DFT results

HSE06 ΔSCF gives an O atom (bonded to 2 Zn at 1.97 to 2.04 Å, 1 Hf at 2.09 Å and 1 In at 2.17 Å; 2.1 Å from the defect's centre; 1.2 Å into the amorphous In3GaZn2O8 from the interface) at an O vacancy with added NH (charge +6; 0.7 Å into the amorphous In3GaZn2O8 from the interface) in a stack of amorphous HfO2 on amorphous In3GaZn2O8 (remark: atoms' shifts narrowly missed their lab check; one small model of the interface; includes a wider rearrangement of the stack; atoms move off their sites; the passivant doesn't stay bonded at the defect; a lower structure may be missing) an O 1s BE shift vs. the same atom without the defect of 0.93 eV.